{"compound": "In2SbGaAlAs5", "space_group": "Cm, #8", "system": "under uniaxial strain of +3% in the [001] direction", "method": "DFT (r2SCAN)", "remark": "without LO-TO splitting", "highest-frequency Γ mode without LO–TO splitting [cm^-1]": 347}
{"compound": "Rb3AgTe", "space_group": "P63/m", "system": "on the lattice of Cs3AgTe", "method": "DFT (r2SCAN)", "remark": "without LO-TO splitting", "highest-frequency Γ mode without LO–TO splitting [cm^-1]": 136}
{"compound": "CaZnP", "space_group": "C2/m", "system": "+1% uniaxial strain along [010]", "method": "PET-MAD-S 1.6+D3(BJ) (machine-learned potential)", "remark": "without LO-TO splitting", "highest-frequency Γ mode without LO–TO splitting [cm^-1]": 291}
{"compound": "YSc2GaN4", "space_group": "Pm, #6", "method": "DFT-PBEsol", "remark": "without LO-TO splitting", "highest-frequency Γ mode without LO–TO splitting [cm^-1]": 653}
{"compound": "Rb6Au2IBr3", "space_group": "C2, #5", "method": "DFT (r2SCAN)", "remark": "without LO-TO splitting", "highest-frequency Γ mode without LO–TO splitting [cm^-1]": 98}
{"compound": "CsKBe2Br6", "space_group": "Cm", "system": "-0.75% biaxial strain in the (100) plane", "method": "DFT-PBEsol", "remark": "without LO-TO splitting", "highest-frequency Γ mode without LO–TO splitting [cm^-1]": 545}
{"compound": "LaRh2Pt3", "space_group": "Cmmm, #65", "method": "MACE-MPA-0 (machine-learned potential)", "remark": "without LO-TO splitting", "highest-frequency Γ mode without LO–TO splitting [cm^-1]": 212}
{"compound": "CaRu2P2", "space_group": "I4/mmm, #139", "system": "cell parameters taken from CaCo2P2", "method": "PET-OMat-S (machine-learned potential)", "remark": "without LO-TO splitting", "highest-frequency Γ mode without LO–TO splitting [cm^-1]": 429}
{"compound": "Cd3Zn2Se4Te", "space_group": "Cm", "system": "at 6 GPa", "method": "Stillinger-Weber (force field)", "remark": "without LO-TO splitting", "highest-frequency Γ mode without LO–TO splitting [cm^-1]": 335}
{"compound": "NbIrZn", "space_group": "Cmcm, #63", "method": "DFT-PBEsol", "remark": "without LO-TO splitting", "highest-frequency Γ mode without LO–TO splitting [cm^-1]": 265}
{"compound": "CdHg2Zn2Se5", "space_group": "R3m, #160", "method": "DFT-PBEsol", "remark": "without LO-TO splitting", "highest-frequency Γ mode without LO–TO splitting [cm^-1]": 221}
{"compound": "rock-salt TiC", "space_group": "Fm-3m, #225", "system": "+1.5% strain along [110], no Poisson relaxation", "method": "DFT (r2SCAN)", "remark": "without LO-TO splitting", "highest-frequency Γ mode without LO–TO splitting [cm^-1]": 509}
{"compound": "Zr4CN3", "space_group": "R-3m, #166", "system": "at 9 GPa", "method": "DFT-PBEsol", "remark": "without LO-TO splitting", "highest-frequency Γ mode without LO–TO splitting [cm^-1]": 628}
{"compound": "La2ZnAl3", "space_group": "R-3m, #166", "method": "DFT (r2SCAN)", "remark": "without LO-TO splitting", "highest-frequency Γ mode without LO–TO splitting [cm^-1]": 319}
{"compound": "ZnMg", "space_group": "R-3m", "method": "MACE-MPA-0 (machine-learned potential)", "remark": "without LO-TO splitting", "highest-frequency Γ mode without LO–TO splitting [cm^-1]": 213}
{"compound": "Zr2WNi", "space_group": "P4/mmm, #123", "method": "DFT-PBEsol", "remark": "without LO-TO splitting", "highest-frequency Γ mode without LO–TO splitting [cm^-1]": 231}